Computed values

Task: estimate the TASK result for Cl-decorated O vacancy near the interface of amorphous HfO$_{2}$ on amorphous SiO$_{2}$ (d$_{int}$ = 1.2 Å (in a-HfO$_{2}$, from interface #1)) (remark: one site in one model; a metastable level in HSE06; the glass itself may hold the carrier; the same calculation in HSE06 missed its lab check).
Answer: transition level above valence band of amorphous HfO2 (0/-1) 4.40 eV